Simulation summary

Crystal, Symmetry, System, Theory, Remark, ΔHf [eV atom⁻¹]
hexagonal AuPt, P-6m2, -, DFT-LDA, -, 0.05
tetragonal WMoSrBaO6, P4mm, 1 + 1 superlattice, r2SCAN meta-GGA, doubtful: it includes the strain energy of another functional's geometry, -2.62